Calculated properties

Q: What does GGA-PBEsol give for a film, in (101) orientation, of MoCr8 (~8 Å slab cut parallel to {310} of the cubic parent structure, with V occupying the outermost Cr sites)?
A: The workfunction is 3.91 eV.

Q: What does GGA-PBEsol give for the (0 0 1) face of PtPd8Sn2 (Immm, no. 71) (11.8 Å thick film)?
A: The workfunction is 4.90 eV.

Q: What does LDA give for the (110) surface of TaTcIrAl (F-43m) (10.9 Å film)?
A: The workfunction is 4.89 eV.

Q: What does r²SCAN+SOC give for the (1 1 0) face of Y5ScAl4 (P4/mmm, no. 123) (5.0 Å thick film)?
A: The workfunction is 3.00 eV.